Formula, Symmetry, Method, Result
In7Ga3Sn2, P2/m, DFT-r2SCAN, principal EFG component V_zz at the Sn site 7.47 ×10²¹ V/m²; η of the EFG at Sn 0.25
V3RbSb5, #191, r2SCAN+rVV10, principal EFG component V_zz at the Rb site 0.95 ×10²¹ V/m²; η of the EFG at Rb 0.29; Rb NQCC (absolute value) 3.07 MHz; highest nuclear quadrupole resonance frequency of rubidium 1.56 MHz; principal EFG component V_zz at the V site -6.23 ×10²¹ V/m²; η of the EFG at V 0.53